DFT results

Compound; Symmetry; System; Theory; Lowest optical phonon frequency at Γ (imaginary shown as negative) [cm-1]
Pt₂Al₃; P-3m1; -; CHGNet 0.3.0 (machine-learned potential); 69.21
Mg₂AgCd; Fm-3m; at 8 GPa; PBEsol; 102.4